First-principles data

Compound; System; Method; Remark; Result
amorphous GeS2; one NH3 molecule, at one cell's bottleneck, centred 2.59 Å from the nearest atom of the undisturbed glass, closest contact H to S 2.41 Å; transition-state theory on r²SCAN+rVV10; "not checked against measurements; a learned potential made the glass; may hold only below about 10^-7 Pa; one of the path's saddles is unconfirmed, so the barrier may be too low; a lower path may be missing; uncertain by an order of magnitude or more; a real film may be far more permeable"; log10 permeability coefficient (mol m⁻¹ s⁻¹ Pa⁻¹) for that cell at 25 °C, dilute gas -17.2
hydroxylated (-111) surface of monoclinic ZrO₂ with 4.5 bridging OH groups per nm²; "surface O atom (bonded to H and Zr, and to Hf of the adsorbate; 0.2 Å above the adsorbate-free surface's top heavy atom) beside intact adsorbed Hf(NMe2)4, adsorbate coverage of 0.75 per nm²"; HSE06 ΔSCF on r²SCAN+rVV10 geometries; "its lab check passed, but had no case like this; a bond of the surface opens"; "O 1s core ionization energy (relative to the vacuum level of the surface with no adsorbate, calibrated using one experimental peak) 536.33 eV; O 1s binding energy shift relative to the substrate peak 1.70 eV"